DFT results

Calculations on a neutral Se vacancy in stannite Cu2CdSnSe4 in I-42m (Se-rich) with r2SCAN meta-GGA yield a defect formation energy of 1.9 eV.
Calculations on the (110) facet of CdIn2SnP4 in I-42m, #121 with r2SCAN meta-GGA yield a surface energy of 0.7 J/m2.
With HSE06 hybrid DFT, we obtain for Cs2Cu2ThS4 in C2/m, #12 a calculated least direct gap of 1.98 eV.
Calculations on As as a dilute alloying solute in Hf11N12 in P-1, #2 with r2SCAN meta-GGA yield a heat of solution of As on N's site of 2.36 eV, a heat of solution of As on N's site at saturation of 2.59 eV and a change of volume by one atom of As on N's site of 12.1 Å³.